Computed values

Within ωB97M(2) with measured sublimation enthalpies, the reaction MoCl4(g) + Si2H6(g) → Mo(s) + 2 SiCl2(g) + 3 H2(g) (remark: the same calculation in ωB97M-V missed its lab check) is found to have a reaction enthalpy at 298 K of -0.62 eV.